CoNiPCl (P3m1)
functional: PET-OMat-S (machine-learned potential)
C44: 11.38 GPa
isotropic Poisson ratio (VRH): 0.378
longitudinal acoustic velocity (polycrystalline average): 4.172 km/s
transverse wave speed cT in a polycrystalline solid: 1.850 km/s
ΘD (elastic): 248.8 K

Al4P2AsSb (R3m, #160)
functional: GFN1-xTB (tight binding)
C44: 7.34 GPa
isotropic Poisson ratio (VRH): 0.389
HV (empirical estimate): 2.522 GPa
longitudinal acoustic velocity (polycrystalline average): 5.170 km/s
transverse wave speed cT in a polycrystalline solid: 2.207 km/s
ΘD (elastic): 264.3 K